Calculated properties

the reaction CH2CCH* + O* → CHCCH* + OH* on W(110) by harmonic transition-state theory on RPBE//rev-vdW-DF2 => log10 of the forward rate constant in site⁻¹ s⁻¹ at 200 °C and unit coverages -5.3, log10 of the forward rate constant in site⁻¹ s⁻¹ at 300 °C and unit coverages -2.1, log10 of the forward rate constant in site⁻¹ s⁻¹ at 400 °C and unit coverages 0.2, log10 of the reverse reaction rate per site in s⁻¹ at unit coverages and 300 °C 8.1
gaseous GaH3(thf), name: trihydrido(tetrahydrofuran)gallium by ωB97M-V//ωB97X-D3(BJ) (remark: not checked against measurements; the ion is at best metastable) => vertical electron detachment energy of the weakly bound anionic fragment complex 1.18 eV
gas-phase oxidative addition Ir(C2H4)Cp + NH3 → IrH(C2H4)(NH2)Cp by r2SCAN-D4//ωB97X-D3(BJ) (remark: the same calculation in ωB97M-V missed its lab check on transition metals' reaction enthalpies) => enthalpy of reaction at 298 K -82.2 kJ mol⁻¹
reaction Si2H6* → 2 SiH3* on Ni/Si-terminated NiSi(111) precovered with 2.6 Si per nm², 1.16 nm² cell by harmonic transition-state theory on rev-vdW-DF2 (remark: this method missed its lab check on clean surfaces' barriers) => log10 of the rate constant of the forward reaction in s⁻¹ at 200 °C 3.6, log10 of the rate constant of the forward reaction in s⁻¹ at 300 °C 4.7, log10 of the rate constant of the forward reaction in s⁻¹ at 400 °C 5.5, log10 of the reverse reaction rate per site in s⁻¹ at unit coverages and 300 °C -3.6, common logarithm of the reaction probability per molecule striking the surface from the gas at 300 °C -7.2
gas-phase dissociation Zr(NH2)(NMe2)2⁻ → Zr(NMe2)2 + NH2⁻ by ωB97M-V//ωB97X-D3(BJ) (remark: not checked against measurements; a ground state's spin is unsure; spin-contaminated) => energy change on dissociation at 0 K 3.84 eV
the gas-phase dissociative electron attachment e⁻ + SeHBr → SeH + Br⁻ by r2SCAN-D4//ωB97X-D3(BJ) (remark: not checked against measurements) => 0 K thermochemical limit for the reaction -1.18 eV
conversion of the ring species cyclo[CCCHCHCHCH]* to cyclo[CCCCHCHCH]* with release of H* onto Mo(321) by harmonic transition-state theory on r2SCAN+rVV10//rev-vdW-DF2 (remark: the same calculation in rev-vdW-DF2 missed its lab check on barriers) => log10 of the rate constant of the forward reaction in s⁻¹ at 200 °C 5.3, log10 of the rate constant of the forward reaction in s⁻¹ at 300 °C 6.6, log10 of the rate constant of the forward reaction in s⁻¹ at 400 °C 7.6, log10 of the reverse reaction rate per site in s⁻¹ at unit coverages and 300 °C 4.0
Si(100)-(2×1), with one H on each dimer atom, reaction Si-H* + ZrCl4 → Si-ZrCl3* + HCl (ligand exchange on a hydrogen-ended surface), 1.18 nm² cell by ωB97M-V//r2SCAN+rVV10 (remark: not checked against measurements) => activation energy from the adsorbed state 1.79 eV, ETS − E(separated reactants) 1.20 eV, ΔE‡_rev (adsorbed products) 0.26 eV, overall energy barrier including desorption (largest rise from any state to a later one) 1.96 eV
4H-CSi, Cl interstitial, in the lowest form on its migration path by DFT-PBEsol (remark: a rival form or path lies close; not checked against measurements) => trace of the relaxation volume tensor for q = -1, EF at the VBM 18.5 Å^3, defect relaxation volume in charge state -1 at EF = E_CBM 18.4 Å^3
erbium-doped tetragonal HfO2 (space group P42/nmc) with Er on 6.25% of its cation sites and compensating vacancies on 1.56% of its O sites, stress-free, one quasi-random Hf30Er2O63 cell by DFT-PBEsol (remark: not checked against measurements) => one third of the trace of the optical dielectric tensor 5.13
reaction Al(EtCp)* → Al* + (EtCp)* on Al/Co-terminated CoAl(110) by optB88-vdW//rev-vdW-DF2 (remark: the same calculation in rev-vdW-DF2 missed its lab check; DFT didn't follow the whole path) => ETS − EIS, with the adsorbed reactant as initial state 1.04 eV, transition-state energy referenced to the vapour-phase reactant -2.13 eV
clean ruthenium (0001) surface, full inhibitor layer of ethanol (bound by EtOH → C2H5O* + ½ H2), 1.57 nm² cell, 5.7 molecules per nm² by rev-vdW-DF2//r2SCAN+rVV10 (remark: r2SCAN+rVV10 missed its lab check on layers' densities and losses) => average energy change of the reaction per molecule -0.74 eV, ΔE_rxn for re-adsorbing the most weakly bound molecule -0.47 eV